Computed values

AgAlNiPt [P4mm, No. 99] was studied in vdW-DF-C09 (remark: doubtful: it includes the strain energy of another functional's geometry), where its E_f equals -0.2 eV per atom. Within PBEsol+D3(BJ), GaBP2 [P-4m2] (at 15 GPa) is found to have a mean atomic volume of 14 Å^3/atom. Within PBE+D3(BJ), α-beryllium bromide (uniaxial [001] strain of -3.6%, laterally clamped) is found to have a mean nearest-neighbour (NN) spacing of 2.179 Å, a minimum distance from Be to its nearest neighbors of 2.179 Å and a longest Be bond length in the first coordination shell of 2.179 Å. Within HSE06@PBE, ordered Ba0.75Sr0.25Te [Pm-3m, No. 221] (-2% uniaxial deformation along [110]) is found to have a calculated Eg of 2.1 eV. Within HSE06 hybrid DFT, BiHfLiO6Sn [F-43m, No. 216] (at a pressure of 9 GPa) is found to have a calculated Eg of 2.6 eV. CuNi2Sn [Amm2, No. 38] was studied in LAK (remark: doubtful: it includes the strain energy of another functional's geometry), where its E_f equals 0.0 eV per atom. Within GGA-PBE, TiMoSe4 [P-6m2] is found to have a calculated Eg of 0.0 eV. AlGa2InO6 [Cm, No. 8] (+1.6% equibiaxial strain in (001)) was studied in GGA-PBE, where its calculated minimum vertical band gap equals 1.533 eV. Co3Fe3Pd [R3, No. 146] was studied in PET-OMat-S (machine-learned potential), where its mean atomic volume equals 12 Å^3/atom. InO6TlZr2 [Amm2, No. 38] was studied in GGA-PBEsol, where its calculated minimum vertical band gap equals 3.067 eV. Within SevenNet-0+D3(BJ) (machine-learned potential), BiSbTe3 [R3m] (-4.5% uniaxial strain along [11-20]) is found to have a strain energy of 6.441 meV atom⁻¹ and a uniaxial tensile stress (negative in compression) of -1.412 GPa. ordered SbCl1.5Br1.5 [Pm, No. 6] was studied in PBE+D3(BJ), where its E_f equals -0.8 eV per atom. Within DFT-LDA, MoPb2 [P6422, No. 181] is found to have a mean atomic volume of 21 Å^3/atom. Ag3Al2Ni3 [Pmm2, No. 25] (-2% equibiaxial strain in (001)) was studied in PET-OMat-S (machine-learned potential), where its mean atomic volume equals 14 Å^3/atom. Within DFT-LDA, Pb2ZrSnO6 [R3m] (+1.6% biaxial strain in the (0001) plane) is found to have a mean atomic volume of 14 Å^3/atom. Within DFT-LDA, SbF3 [Pm-3m] is found to have an E_f of -2.2 eV per atom. Measurements on SbF3 (Ama2) find a formation enthalpy of -210.6 kcal/mol.